Calculations on a W_Ge center in zinc-blende Ge0.5Si0.5 with r²SCAN with HSE06 band edges (remark: a charge may not be stable; a further charge may be stable) yield a q_min (lowest stable charge state) of -2 e. With r²SCAN with HSE06 band edges, we obtain for Er at the C position in 4H-carborundum [P6_3mc] (lattice site of multiplicity 2 and Wyckoff letter a, bonded to 4 Si, bond lengths averaging 1.89 Å) (remark: a further charge may be stable; this method missed its lab check) a q_min (lowest stable charge state) of -1 e. With HSE06, we obtain for a Ge_Zr center in ordered Hf0.5Zr0.5O2 [P21, monoclinic] (alloy with an ordered atomic arrangement) a q_min (lowest stable charge state) of -2 e. With HSE06, we obtain for interstitial Cr in rhombohedral Sb2Te3 [R-3m] (remark: a lower state may be missing; a further charge may be stable; this method missed its lab check) a q_min (lowest stable charge state) of 0.00 e. With r²SCAN with HSE06 band edges, we obtain for a Br_N center in α-Si3N4 (Wyckoff 6c, CN = 3 (Si), d_avg = 1.73 Å) (remark: a charge may not be stable; the carriers may be the host's own) a q_min (lowest stable charge state) of -3 e. With HSE06, we obtain for a P_N center in h-BN [P63/mmc, hexagonal] (remark: a charge may not be stable) a q_min (lowest stable charge state) of -2 e. Calculations on a Zn_Ge center in ordered Ge0.25Si0.75 [P-4m2, tetragonal] (alloy with an ordered atomic arrangement) with DD-RSH-CAM (remark: a further charge may be stable; a charge may not be stable; this method missed its lab check) yield a q_min (lowest stable charge state) of -2 e. Calculations on a F_i center in cubic Y2O3 with DD-RSH-CAM (remark: a lower state may be missing; a further charge may be stable; this method missed its lab check) yield a q_min (lowest stable charge state) of -1 e. With DD-RSH-CAM, we obtain for a Ta_i center in tetragonal SnO (remark: a lower state may be missing; this method missed its lab check) a q_min (lowest stable charge state) of 0.00 e. With HSE06, we obtain for a B_Ca center in cubic CaF2 (remark: a charge may not be stable; a further charge may be stable; this method missed its lab check) a q_min (lowest stable charge state) of -3 e. Calculations on Ni on Be's site in wurtzite BeO [P63mc] with DD-RSH-CAM (remark: this method missed its lab check) yield a q_min (lowest stable charge state) of -2 e. Calculations on interstitial Mo in cubic BAs [F-43m] with r²SCAN with HSE06 band edges (remark: a lower state may be missing) yield a q_min (lowest stable charge state) of 0.00 e. With r²SCAN with HSE06 band edges, we obtain for Rh on Al's site in α-Al2O3 [R-3c] (remark: a further charge may be stable) a q_min (lowest stable charge state) of -4 e. Calculations on an Ir_Al center in wurtzite AlN [P63mc, hexagonal] with DD-RSH-CAM (remark: a charge may not be stable) yield a q_min (lowest stable charge state) of -4 e. Calculations on Ni on Mo's site in 2H-MoS2 [P63/mmc] with r²SCAN+rVV10 with HSE06 band edges (remark: a further charge may be stable; a charge may not be stable; a lower state may be missing; this method missed its lab check) yield a q_min (lowest stable charge state) of -2 e. With r²SCAN with HSE06 band edges, we obtain for a Pd_Al center in zinc-blende AlAs [F-43m, cubic] (remark: a charge may not be stable) a q_min (lowest stable charge state) of -2 e. Calculations on an Au_W center in 2H-WS2 [P63/mmc, hexagonal] with DD-RSH-CAM (remark: a charge may not be stable; a lower state may be missing) yield a q_min (lowest stable charge state) of -2 e.